Computed values

Within r2SCAN, a (100)-oriented surface of Ta₈Nb₅ intermetallic [P-1, #2] (film thickness 5.2 Å) is found to have a mean nearest-neighbour distance of 2.679 Å, a vertical distance between the film's topmost and bottommost nuclei of 4.348 Å and a shortest interatomic contact of 2.591 Å.
the CuSbS (010) surface [Pnma, #62] (film thickness 7.9 Å) was studied in r2SCAN, where its mean nearest-neighbour distance equals 2.306 Å, its vertical distance between the film's topmost and bottommost nuclei equals 6.644 Å and its shortest interatomic contact equals 2.205 Å.
The (100) surface of YIn6 [P4/nbm] (9.8 Å film) was studied in r2SCAN, where its mean nearest-neighbour distance equals 2.923 Å, its vertical distance between the film's topmost and bottommost nuclei equals 8.855 Å and its shortest interatomic contact equals 2.753 Å.
A (100)-oriented surface of MnNi₄Ge (manganese nickel germanide) [C2/m, #12] (film thickness 11.2 Å) was studied in r2SCAN, where its mean nearest-neighbour distance equals 2.462 Å, its vertical distance between the film's topmost and bottommost nuclei equals 9.996 Å and its shortest interatomic contact equals 2.431 Å.
A (100) film of RuRh3 (about 8 Å thick, with Fe for the outermost Ru) was studied in PBEsol, where its mean nearest-neighbour distance equals 2.578 Å, its vertical height h between the lowest and highest atoms equals 5.559 Å and its substituent–host nearest-neighbor distance in the film equals 2.566 Å.
A (001)-oriented film of MoIrAl intermetallic (approximately 11 Å in thickness, {10-10}-oriented in the parent hexagonal frame, germanium in place of the outermost aluminum) was studied in PBEsol, where its mean nearest-neighbour distance equals 2.451 Å, its vertical height h between the lowest and highest atoms equals 10.22 Å and its substituent–host nearest-neighbor distance in the film equals 2.571 Å.
Within r2SCAN, a (010)-oriented surface of Ti₃B₄ (titanium boride) [Immm, #71] (film thickness 8.1 Å) is found to have a mean nearest-neighbour distance of 1.989 Å, a vertical distance between the film's topmost and bottommost nuclei of 6.518 Å and a shortest interatomic contact of 1.747 Å.
Within HSE06+D3, a freestanding sheet of Pd₃V₂S₈ (palladium vanadium sulfide) [P-3m1, #164] (1 monolayer) is found to have a mean nearest-neighbour distance of 2.159 Å, a vertical height h between the lowest and highest atoms of 8.013 Å and a lattice constant a of 7.104 Å.